Simulation summary

Crystal	Space group	Theory	Result
Ca6Tc2N6H	R-3	r2SCAN meta-GGA	worst-axis ρ$_{0λ}$ 59.8 ×10⁻¹⁶ Ω m²; current spin polarisation P 32 %
C$_{22}$H$_{42}$	P$\bar{1}$	r²SCAN+rVV10	electron effective mass 2.40 m_0